Simulation summary

r2SCAN meta-GGA run on monoclinic HfO2 in P21/c, Ca on Hf's site next to Ti on Hf's site, charge -2 (remark: such values missed their lab check, which had only other elements) finished: initial-state Hf 4f BE shift vs. pristine bulk (one atom, 3.1 Å from defect center) = -0.36 eV, initial-state Hf 4f BE shift vs. pristine bulk (one atom, 4.2 Å from defect center) = -0.54 eV
ωB97M-V/C-PCM//B3LYP-D4 run on aqueous oxidation of the Si-Si bond of Si(OSiH3)(SiH3)(OH)-SiH3 (a cluster model of silicon with oxygen) by peracetic acid, 3 further explicit waters, etchant at 1 mol/L, multistep oxidation (remark: this method missed its lab check) finished: ΔG(INT) vs. separated reactants (adduct, 25 °C) = 69.2 kJ/mol, ΔG‡ of TS2 measured from the separated reactants at 25 °C (Si–O formation with Si–Si and O–O scission) = 88.4 kJ/mol
rev-vdW-DF2 run on splitting of Co(CO)3(NO)* into Co(CO)2(NO)* and CO* on the silicon-terminated (111) face of CoSi2 already carrying 5.4 adsorbed cobalt atoms per square nanometer, 1.12 nm² cell (remark: this method missed its lab check on clean surfaces' barriers; an adsorbed state may be short-lived; it may split as it lands; no saddle was found on the path) finished: forward barrier on the proposed reaction coordinate, measured from the adsorbed reactant = 0.04 eV
TASK on r2SCAN geometries run on GaSb (space group F-43m) doped with 2.7×10²⁰ cm⁻³ O occupying 1.56% of the Sb sublattice, periodic array of neutral dopants, at the undoped r2SCAN+rVV10 lattice, site symmetry 3m, no spin-orbit coupling (remark: not checked against measurements; another form is close in energy, and other methods may prefer it) finished: height of the L valley above the bottom of the conduction band in the pure host = 0.217 eV, E_Δ − E_CBM (undoped, valley at k = 0.81 k_X) = 0.670 eV
r2SCAN meta-GGA run on O vacancy in amorphous In–Al–O with a cation ratio In:Al of 2:1, mean over sites, Fermi level at the conduction band minimum, against ½O2 (remark: a learned potential made the glass; not checked against measurements; some of its traps are shallow in r2SCAN, and may ionise in a larger cell) finished: formation energy in charge state 0 = 3.90 eV
optB88-vdW//rev-vdW-DF2 run on the reaction Al(CH3)3* → Al(CH3)2* + CH3* on Al/Rh-terminated RhAl(110) precovered with 3.0 PF3 per nm², 1.01 nm² cell (remark: this method puts whole depositions too far uphill; a bond is so stretched that an adsorbate may be little more than its pieces; an adsorbed state may be short-lived) finished: ΔE_r (each adsorbed species calculated separately) = -0.32 eV
BEEF-vdW on rev-vdW-DF2 geometries run on clean Al(111), ordered monolayer of the carboxylic acid C8H8O2 (R-COOH → RCOO* + ½ H2, R = benzyl), 3.63 molecules per nm², 1 per cell (remark: not checked against measurements; a thicker slab binds a little more weakly) finished: monolayer formation energy per molecule from the uncoated substrate and the vapor (negative values favorable) = -2.02 eV
PBE0-D3(BJ) on r2SCAN+rVV10 geometries run on La2Si2O7 glass, reaction La-O + HCl → La-Cl + H-O of one molecule with one La-O bond, at one 2.43 Å bond picked for a low transition state, with the attacked La bonded to 9 O, and the leaving O to 1 Si and 2 La at angles of 103° and 110° to the bond (remark: the same calculation in r2SCAN+rVV10 missed its lab check on reaction energies; a learned potential made the glass; other bonds change too; the search is unsure in glasses with a metal; the molecule falls apart with no barrier; the attacked bond doesn't fully break) finished: ΔE_r with respect to the isolated gas molecule and the empty glass host (exothermic if < 0) = -1.40 eV